Within r2SCAN+rVV10, the FeCd$_{3}$In$_{8}$Sn$_{4}$As$_{16}$(116) surface (No. 119) is found to have a γ$_{surf}$ of 0.77 J m⁻².
the Zr$_{5}$Sb$_{3}$(10$\bar{1}$2) surface (No. 193) was studied in r2SCAN+rVV10, where its γ$_{surf}$ equals 1.38 J m⁻².
the HfTiAl(01$\bar{1}$2) surface (No. 164) was studied in r²SCAN, where its γ$_{surf}$ equals 1.93 J m⁻².
Within r2SCAN+rVV10, the SrNd$_{2}$Se$_{4}$(321) surface (No. 122) is found to have a γ$_{surf}$ of 0.81 J m⁻².
Within r2SCAN+rVV10, the Li$_{2}$PdGe(331) surface (No. 216) is found to have a γ$_{surf}$ of 1.06 J m⁻².
the Pr$_{3}$Cu$_{4}$Si$_{4}$(001) surface (No. 71) was studied in r²SCAN, where its γ$_{surf}$ equals 1.42 J m⁻².
Within r²SCAN, the YCu$_{2}$O$_{4}$(001) surface (No. 15) is found to have a γ$_{surf}$ of 1.66 J m⁻².
Within r²SCAN, the Mn$_{2}$CoGe(112) surface (No. 44) is found to have a γ$_{surf}$ of 1.20 J m⁻².
Within r²SCAN, the (100) face of Pr2NdSi2 (P4/mbm) is found to have a γ$_{surf}$ of 1.05 J m⁻².
the ScTi$_{2}$N$_{2}$(001) surface (No. 71) was studied in r2SCAN+rVV10, where its γ$_{surf}$ equals 2.31 J m⁻².
Within r²SCAN, the Ti$_{8}$Sb(301) surface (No. 139) is found to have a γ$_{surf}$ of 1.82 J m⁻².
Within r²SCAN, the (010) surface of V3Sn (Cmcm) is found to have a γ$_{surf}$ of 1.42 J m⁻².
the TlCu$_{16}$B$_{15}$Se$_{32}$(110) surface (No. 82) was studied in r²SCAN, where its γ$_{surf}$ equals 0.25 J m⁻².
the Ta$_{3}$Ru$_{5}$B$_{2}$(100) surface (No. 127) was studied in r²SCAN, where its γ$_{surf}$ equals 3.12 J m⁻².
Within r²SCAN, the (111) surface of Ba2Nb2O7 (C2/m) is found to have a γ$_{surf}$ of 0.58 J m⁻².
Within r²SCAN, the CuAgAu$_{2}$(001) surface (No. 123) is found to have a γ$_{surf}$ of 1.07 J m⁻².
the Ag$_{2}$CdSnSeS$_{3}$(111) surface (No. 8) was studied in r²SCAN, where its γ$_{surf}$ equals 0.41 J m⁻².
the anti-CdI2-type Ta$_{2}$C(01$\bar{1}$3) surface was studied in GGA-PBEsol, where its γ$_{surf}$ equals 3.34 J m⁻².
Within r²SCAN, the U$_{2}$Ru$_{2}$Sn(310) surface (No. 127) is found to have a γ$_{surf}$ of 1.34 J m⁻².
Within r²SCAN, the (154) surface of Li2Ba4Cd3P6 (Cmcm) (remark: perhaps lowered by a distortion) is found to have a γ$_{surf}$ of 0.69 J m⁻².
Within r²SCAN, the Mg$_{3}$ZnSe$_{4}$(010) surface (No. 31) is found to have a γ$_{surf}$ of 0.43 J m⁻².
the La$_{8}$Sc$_{7}$SbO$_{24}$(20$\bar{3}$) surface (No. 2) was studied in r²SCAN, where its γ$_{surf}$ equals 0.95 J m⁻².
Within r²SCAN, the layered Li$_{2}$Ti$_{3}$O$_{7}$(10$\bar{1}$) surface is found to have a γ$_{surf}$ of 0.81 J m⁻².
Within r²SCAN, the Zr$_{3}$TiZn$_{4}$(214) surface (No. 123) (remark: perhaps lowered by a distortion) is found to have a γ$_{surf}$ of 1.92 J m⁻².
the orthorhombic CaVO$_{3}$(121) surface (No. 62) was studied in GGA-PBEsol, where its γ$_{surf}$ equals 1.19 J m⁻².
The (012) surface of GeTe3 (P1) was studied in r2SCAN+rVV10, where its γ$_{surf}$ equals 0.33 J m⁻².
Within r²SCAN, the Au$_{12}$ZnIn$_{3}$(001) surface (No. 25) is found to have a γ$_{surf}$ of 0.67 J m⁻².
Within r2SCAN+rVV10, the AgZnInSe$_{3}$(106) surface (No. 122) is found to have a γ$_{surf}$ of 0.52 J m⁻².
Within r²SCAN, the KP$_{3}$O$_{8}$(0001) surface (No. 147) (remark: may be polar) is found to have a γ$_{surf}$ of 1.57 J m⁻².
The (100) surface of cubic SrTiO3 (Pm-3m) was studied in r²SCAN, where its γ$_{surf}$ equals 1.35 J m⁻².
Within r2SCAN+rVV10, the Ag$_{2}$Te$_{2}$S(001) surface (No. 12) is found to have a γ$_{surf}$ of 0.35 J m⁻².
Within r²SCAN, the Li(331) surface (No. 225) is found to have a γ$_{surf}$ of 0.53 J m⁻².